According to LDA, Y5Zr3N8 (R-3m, rhombohedral) has a density of 6.68 g/cm³, an energy above competing phases of 2 meV/atom and a states at Fermi level of 0.21 per eV per atom.

At the r2SCAN level, MgCuGa (Amm2) shows a density of 5.63 g/cm³, an energy above competing phases of 47 meV/atom, a cohesive energy of 2.99 eV/atom and a states at Fermi level of 0.26 per eV per atom.

In the lab, ZnSiO3 (amorphous) shows a density of 3.86 g/cm³ (glass). At the HSE06 level, ZnSiO3 (Cmme, orthorhombic) shows a density of 3.35 g/cm³ and an energy above competing phases of 32 meV/atom.

At the r2SCAN level, Ti3Sn2O10 (Cmm2, orthorhombic) shows a density of 5.40 g/cm³, an energy above competing phases of 36 meV/atom and a cohesive energy of 5.95 eV/atom.

According to r2SCAN, In3Se4 (C2/m, monoclinic) has a density of 5.66 g/cm³, an energy above competing phases of 45 meV/atom and a cohesive energy of 3.12 eV/atom.

When KSmO2 (R-3m) is measured, the density is 5.45 g/cm³ (α-NaFeO2 type, X-ray density). At the r2SCAN level, KSmO2 (R-3m, rhombohedral) shows a density of 5.39 g/cm³ and an energy above competing phases of -129 meV/atom.

According to r2SCAN+rVV10, Hg3ZnSe4 (I-42m, tetragonal) has a density of 7.50 g/cm³, an energy above competing phases of 24 meV/atom and a cohesive energy of 2.20 eV/atom.

According to r2SCAN+rVV10, Pd2Au3In3 (P-62m, hexagonal) has a density of 13.16 g/cm³, an energy above competing phases of 7 meV/atom, a cohesive energy of 3.90 eV/atom and a states at Fermi level of 0.20 per eV per atom.

At the PBEsol level, TiVC (I-42d, tetragonal) shows a density of 5.21 g/cm³, an energy above competing phases of 53 meV/atom and a states at Fermi level of 0.47 per eV per atom.

According to r2SCAN+U, Li2NiO2 (P-3m1, trigonal) has a density of 4.18 g/cm³ and an energy above competing phases of 0 meV/atom.

In the lab, CoAsS (cobaltite, Pca21) shows a density of 6.33 g/cm³ (natural mineral). According to r2SCAN, CoAsS (Pmn21) has a density of 6.25 g/cm³, an energy above competing phases of -65 meV/atom and a cohesive energy of 4.00 eV/atom.

According to r2SCAN+rVV10, Sc4SbTe4 (C2/m, monoclinic) has a density of 5.44 g/cm³, an energy above competing phases of 6 meV/atom, a cohesive energy of 4.67 eV/atom and a states at Fermi level of 0.30 per eV per atom.

According to r2SCAN, Hf16Ta32N16F (Pm) (no spin) has a density of 15.22 g/cm³, a cohesive energy of 7.61 eV/atom and a states at Fermi level of 0.693 per eV per atom.

At the r2SCAN level, KNaZnP2O7 (P21/c) shows a density of 2.96 g/cm³, an energy above competing phases of -3 meV/atom and a cohesive energy of 4.87 eV/atom.

At the r2SCAN level, FeRe2O8 (C2/m, monoclinic) shows a density of 5.23 g/cm³, an energy above competing phases of 0 meV/atom, a cohesive energy of 5.57 eV/atom and a states at Fermi level of 0.08 per eV per atom.

According to r2SCAN+rVV10, Cu16Mg7PdGe8Te32 (I-42m, tetragonal) has a density of 5.56 g/cm³, an energy above competing phases of 44 meV/atom, a cohesive energy of 3.34 eV/atom and a states at Fermi level of 0.18 per eV per atom.

According to r2SCAN+rVV10, CaGe3S4 (Pm) has a density of 3.88 g/cm³, an energy above competing phases of 72 meV/atom and a cohesive energy of 4.12 eV/atom.

At the r2SCAN+rVV10 level, In2BiTe (P-3m1, trigonal) shows a density of 6.32 g/cm³, an energy above competing phases of 57 meV/atom, a cohesive energy of 2.77 eV/atom and a states at Fermi level of 0.02 per eV per atom.

According to r2SCAN, GdTiO3 (Pnma) has a density of 7.16 g/cm³, an energy above competing phases of 1 meV/atom and a cohesive energy of 6.93 eV/atom.

At the r2SCAN level, Zr16C (P-3m1, trigonal) (spin polarisation off) shows a density of 6.37 g/cm³, a cohesive energy of 5.90 eV/atom and a states at Fermi level of 0.626 per eV per atom.

Measurements on Zn3As2 (P42/nmc) find a density of 5.578 g/cm³ (D5_9, tetragonal). At the r2SCAN+rVV10 level, Zn3As2 (P4_2/nmc, tetragonal) shows a density of 5.75 g/cm³, an energy above competing phases of -44 meV/atom and a cohesive energy of 2.43 eV/atom.

At the r2SCAN level, Rb24La7NbSb16O48 (Cm, monoclinic) shows a density of 4.75 g/cm³, an energy above competing phases of 25 meV/atom and a cohesive energy of 4.48 eV/atom.

At the r2SCAN level, Sm8Pd7PbSb16 (I-4m2, tetragonal) shows a density of 8.67 g/cm³, an energy above competing phases of 74 meV/atom and a states at Fermi level of 0.47 per eV per atom.

According to r2SCAN, W5Mo7 (P2/m, monoclinic) has a density of 13.97 g/cm³, an energy above competing phases of 7 meV/atom, a cohesive energy of 6.60 eV/atom and a states at Fermi level of 0.51 per eV per atom.